* tetragonal P4mm PbZr0.5Ti0.5O3(001) ferroelectric capacitor with Au(001) electrodes under short-circuit boundary conditions, 17 cation planes thick, ending in (Zr,Ti)O2, ordered alloy, fcc Au strained to fit the film, abrupt single-domain model, planes counted from the interface that the polarization points away from: r2SCAN+rVV10 (remark: not checked against measurements) g(E_F) for cation layer 13 0.00019 per eV per cation, g(E_F) for cation layer 14 0.00015 per eV per cation, g(E_F) for cation layer 15 0.0057 per eV per cation, g(E_F) for cation layer 16 0.012 per eV per cation, g(E_F) for cation layer 17 0.13 per eV per cation
* ruthenia (RuO2) (#136), C bound to the O vacancy, nearest neighbors of C: 3 Ru: r²SCAN (remark: run without spin, though r2SCAN would give the crystal moments; rough, from a coarse k-mesh) V_rel 1.3 Å^3
* aqueous Si-O scission with H3PO4 as the etching species (SiF3-OSi(OH)3 cluster for SiO2), 1 extra explicit H2O, etchant concentration 1 mol/L, stepwise via adduct: PBE0-D3(BJ)/SMD//B3LYP-D4 (remark: this method missed its lab check) G(product complex) − G(separated reactants) at 25 °C 25.9 kJ/mol
* amorphous In-Ga-Zn oxide (In:Ga:Zn = 2:1:3), O atom (bonded to 3 In at 2.05 to 2.10 Å), defect-free, quenched sample 7: LAK on r2SCAN geometries (remark: such values missed their lab check; a learned potential made the glass) C_Q(¹⁷O) 5.13 MHz